Calculated properties

VC (Fm3̄m, No. 225), on the lattice of NbC / r²SCAN / theoretical band gap: 0.0 eV [measured: unstrained VC (NaCl type, Fm-3m): band gap 0 eV (a metal, no gap)]
Fe₂CoNiB₂ (Fmm2, No. 42) / SCAN / theoretical band gap: 0.0 eV